Simulation summary

[r2SCAN+D4] La2Al2Se in R-3m, (10-11) slab, 14.9 Å thin film: vacuum work function = 2.67 eV
[WC] Zr5SnGe2 in Fmmm, Al_Sn defect, on 1 of 4 sublattice sites (remark: doubtful: it includes the strain energy of another functional's geometry): substitution energy = 0.91 eV
[DFT (PBEsol)] Ti3GeN2 in P63/mmc, S_N defect, on 1 of 16 sublattice sites: electronic DOS in a window of about ±0.4 eV centered on the Fermi energy = 0.464 states/eV per atom
[HISS] LaFeSi3 in I4mm, (1 0 0) slab, 6.2 Å thin film (remark: doubtful: the cells may be in different spin or electronic states, so their differences needn't come from the stated change): vacuum work function = 3.62 eV